Calculated properties

At the r²SCAN+rVV10 level, an interstitial Ti atom in stibnite Sb₂S₃ (remark: this charge state isn't settled) shows a d_min(Ti–S), q = +4 of 2.29 Å, a d_min(Ti–S), q = +3 of 2.33 Å, a d_min(Ti–S), q = -3 of 2.27 Å and a d_min(Ti–S), q = -4 of 2.30 Å.